First-principles data

* AgOSeV [No. 25]: WC net spin moment 0.47 Bohr magnetons per atom
* CoNi2Ru [Cmmm]: GGA-PBE net spin moment 0.81 Bohr magnetons per atom
* Bi2FeO4 [No. 130]: PBE+U net spin moment 0.00 Bohr magnetons per atom
* FeMnNiPt [No. 47], +2.4% biaxial strain in the (010) plane: GGA-PBEsol net spin moment 1.78 Bohr magnetons per atom